Within rev-vdW-DF2//r2SCAN+rVV10, the reaction O-H* + Ru(tmm)(CO)3 → O-Ru(CO)3(tmm·H)* (Ru(tmm)(CO)3 = tricarbonyl(trimethylenemethane)ruthenium) at a full inhibitor layer of acetylacetone (enol) (bound by Hacac + OH* → C5H7O2* + H2O; 3.3 per nm²) on amorphous HfO2 with 6.7 OH per nm² (1.19 nm² cell) (remark: not checked against measurements; a higher saddle may lie on the way; a surface atom is drawn up, over an unknown barrier; an unconfirmed saddle; one patch of a glass that a learned potential made) is found to have a ΔE_TS (vs. separated reactants) of 2.31 eV, a surface reaction barrier starting from the adsorbed state of 2.78 eV and a change in transition-state energy on inhibition, inhibited minus uninhibited, most favourable site on each surface of 1.78 eV.
Within LAK on r2SCAN geometries, a Ga atom (with a share of the trapped electrons; neighbours O at 1.85, 1.94 and 1.97 Å; nearest metal Ga at 2.58 Å; 1.32 Å from the defect) at an O vacancy (charge 0; the missing O was bonded to 2 Ga and 1 Zn; nearest metals Ga at 1.3 Å, Ga at 1.3 Å, Zn at 3.0 Å, Zn at 3.0 Å and Zn at 3.5 Å) in amorphous In-Ga-Zn oxide (In:Ga:Zn = 1:3:6) (remark: such values missed their lab check; a learned potential made the glass; includes a lasting rearrangement of the glass; the sign means little, as η is near 1) is found to have a ⁷¹Ga quadrupolar coupling constant C_Q of -23.0 MHz and a η_Q of 0.98.
A neutral P atom on As's site in clean GaAs(001)-c(4×4)α (1.28 nm² cell) was studied in rev-vdW-DF2//r2SCAN+rVV10 (remark: r2SCAN+rVV10 missed its lab check), where its segregation energy from the eighth atomic layer to the sixth atomic layer (negative if favourable) equals 0.01 eV.
dissociation of adsorbed CH2CH(O)CH2NC into adsorbed CH2CHCH2NC and an adsorbed O atom on Ni-terminated δ-Ni2Si(100) (axes b < a < c) was studied in rev-vdW-DF2 (remark: this method missed its lab check), where its activation energy from the adsorbed reactant equals 0.49 eV.
Within PBEsol at r2SCAN's lattice, N on the O site complexed with a H interstitial in cubic scandium oxide (charge 0, C1 symmetry, local vibrational mode: the 2nd highest of 2, a bend or wag of H across its bond to N) is found to have a harmonic vibrational frequency of 918 cm⁻¹.
Within optB88-vdW//rev-vdW-DF2, CHCHC adsorbed on Ni(111) (remark: the same calculation in rev-vdW-DF2 missed its lab check) is found to have a reaction energy of formation from gaseous CH4 and gaseous H2 of 3.68 eV.
Within RPBE//rev-vdW-DF2, H adsorbed on the Ni/Si-terminated NiSi(111) surface with 13.0 preadsorbed Si atoms per nm² (1.16 nm² cell) (remark: the same calculation in rev-vdW-DF2 missed its lab check on clean surfaces) is found to have a formation energy referenced to gas-phase H2 of -0.32 eV and a change in adsorbate binding energy from the clean surface (positive = weakened, negative = strengthened) of 0.21 eV.
Within transition-state theory on r2SCAN+rVV10, one HF molecule in hydrogenated amorphous silicon carbide (a-SiC:H, 42 at.% H, Si40C44H60 cell) (at one cell's bottleneck, centred 1.68 Å from the nearest atom of the undisturbed glass, closest contact H to H 1.30 Å) (remark: not checked against measurements; the glass is a bond-switching model; may hold only below about 10^4 Pa; uncertain by an order of magnitude or more; a real film may be far more permeable) is found to have a log10 of that cell's dilute-gas permeability in mol/(m s Pa) at 25 °C of -20.7.
Ta(NH)Br4(ads) → Ta(NH)Br3(ads) + Br(ads) on ε-TaN(10-11) (N termination) was studied in harmonic transition-state theory on r2SCAN+rVV10//rev-vdW-DF2 (remark: the same calculation in rev-vdW-DF2 missed its lab check on barriers), where its log₁₀ of the forward rate constant k_f (s⁻¹) at 200 °C equals 11.9, its log₁₀ of the forward rate constant k_f (s⁻¹) at 300 °C equals 12.0, its log₁₀ of the forward rate constant k_f (s⁻¹) at 400 °C equals 12.0 and its common logarithm of the rate constant of the back reaction in s⁻¹ per site, at 300 °C and unit coverages equals 1.9.
interstitial H in amorphous InGaZnO4 (charge -1, with H bonded to Ga at 1.70 Å, Zn at 1.79 Å, and 2.60 Å from the nearest O) was studied in r2SCAN meta-GGA (remark: a learned potential made the glass; this method's wavenumbers just missed their lab check), where its ω_max of H (harmonic) equals 1500 cm⁻¹ and its net Bader charge of H equals -0.47 e.
cyclo[C(CH2CH3)(SiH2)CHCHCHCH] adsorbed on Ru/Si-terminated CsCl-type RuSi(110) was studied in optB88-vdW//rev-vdW-DF2 (remark: the same calculation in rev-vdW-DF2 missed its lab check), where its reaction energy to form it from the gases CH4, SiH4 and H2 equals 5.16 eV.
tetragonal (P42/nmc) ZrO2 with Si on 12.5% of the cation sites, with the dopants filling adjacent cation planes in turn, normal to the polar phase's a axis (stress-free, Zr28Si4O64 cell) was studied in HSE06 on r2SCAN+rVV10 geometries (remark: not checked against measurements; the tetragonal cell is distorted, and is tetragonal only on average), where its HOMO offset relative to the polar orthorhombic Pca2_1 phase, with levels aligned at the anions equals -0.16 eV and its conduction band edge relative to that of the polar Pca21 phase, with levels aligned at the anions equals 0.23 eV.